Simulation summary

crystal & case & functional & remark & result \\
\hline
low-cristobalite SiO2(101) carrying 4.9 single (Q³) SiOH groups per 100 Å² & reaction O-SiH(NMe2)2* + NH2 → O-Si(NMe2)2* + NH3 (hydrogen abstraction by a radical; following O-H* + SiH(NMe2)3 → O-SiH(NMe2)2* + HNMe2; the grafted Si is bonded to one O of the surface), computational cell spanning 1.63 nm^2 & HSE06-D3(BJ)//r2SCAN+rVV10 & - & position of the reacted slab's lowest empty electronic state relative to E_vac after release of any product gas -2.09 eV \\
H-terminated Ge(100)-(2×1) (one H per dimer atom) & etch step (*Ge)2(*GeH)GeH + HF(g) + H2O(g) → (*Ge)2(*GeH)GeF + H2(g) + H2O(g) (HF replacing H, with H2O as the proton's relay), lateral cell size: 1.28 nm² & r2SCAN+rVV10 & its k-points omit Γ, so the gap may be too wide & bottom of the slab's unoccupied states relative to vacuum at the end of the step, with any evolved gas removed -3.83 eV \\
(100)-oriented Si0.5Ge0.5 with every surface dimer passivated as Si–OH and Ge–H, on alternate sides of the dimer row & etch step (*Ge)(*GeH)(*Si)Si(OH) + HF(g) → (*Ge)(*GeH)(*Si)SiF + H2O(g) (HF replacing OH), central Si, starting bonds to O/Si/Ge/Ge = 1.66/2.36/2.40/2.47 Å, dissociation of the 1.66 Å bond, 1.22 nm² per cell & r2SCAN+rVV10 & its k-points omit Γ, so the gap may be too wide; one random arrangement of the alloy & bottom of the slab's unoccupied states relative to vacuum at the end of the step, with any evolved gas removed -3.42 eV \\
Si(100)-(2×1), with one H on each dimer atom & reaction Si-H* + ZrCl4 → Si-Cl* + ZrHCl3 (ligand's swap with surface hydrogen), 1.18 nm² cell & HSE06-D3(BJ)//r2SCAN+rVV10 & its k-points omit Γ, so the gap may be too wide & position of the reacted slab's lowest empty electronic state relative to E_vac after release of any product gas -3.61 eV \\
otherwise H-covered 4H-SiC(0001) & reaction CH3* + H* → CH4(g) (recombinative desorption) at two neighbouring top atoms (Si-CH3 and Si-H), 0.98 nm² cell & HSE06-D3(BJ)//r2SCAN+rVV10 & its k-points omit Γ, so the gap may be too wide & position of the reacted slab's lowest empty electronic state relative to E_vac after release of any product gas -3.42 eV \\
AlN(10-10), with one NH2 on each top Al and one H on each top N & reaction N-AlMe2* + H → N-AlMe(CH2)* + H2 (hydrogen abstraction by a radical; following N-H* + AlMe3 → N-AlMe2* + CH4; the grafted Al is bonded to one N and one NH2 of the surface), 0.93 nm² cell & HSE06-D3(BJ)//r2SCAN+rVV10 & - & position of the reacted slab's lowest empty electronic state relative to E_vac after release of any product gas -2.21 eV \\
β-Si3N4(0001) (NH2: 6.0 nm⁻², NH: 6.0 nm⁻²) & etch step (*N)SiF3 + H2(g) → *NH + SiHF3(g) (H2 breaking the last Si-N back bond; once the site has reacted with 2 HF; the site also has a dative bond), lateral cell size: 1.50 nm² & HSE06-D3(BJ)//r2SCAN+rVV10 & the reference surface relaxed to a lower form & bottom of the slab's unoccupied states relative to vacuum at the end of the step, with any evolved gas removed -0.72 eV \\